Calculated properties

[PBEsol on r²SCAN geometries] Sb_Ni substitutional defect in amorphous Ni55W45, mean over sites (remark: not checked against measurements; a learned potential made the glass; only 2 sites gave a value; sites were chosen for an easy hop of the host's atom): dopant–vacancy pair binding energy, adjacent Ni vacancy, positive if attractive = 0.24 eV, jump barrier into an adjacent nickel vacancy = 0.71 eV